Task: estimate the DFT (r2SCAN) result for an In atom (bonded to 5 O at 2.10 to 2.28 Å) in amorphous In-Ga-Zn-O (In:Ga:Zn = 10:1:1) (undefected host, quenched structure no. 5) (remark: such values missed their lab check, which had only other elements; a learned potential made the glass).
Answer: quadrupole coupling C_Q of ¹¹⁵In 213 MHz and field-gradient asymmetry η 0.65

Task: estimate the LAK on r2SCAN geometries result for an In atom (bonded to 5 O; 3.56 Å from the defect) at an O vacancy (charge 0; the missing O was bonded to 3 In; nearest metals In at 1.7 Å, In at 2.1 Å, In at 3.4 Å, In at 3.6 Å and In at 3.8 Å) in a-InZnO (In:Zn = 2:1) (remark: such values missed their lab check, which had only other elements; a learned potential made the glass; it may ionize in a larger cell).
Answer: quadrupole coupling C_Q of ¹¹⁵In -159 MHz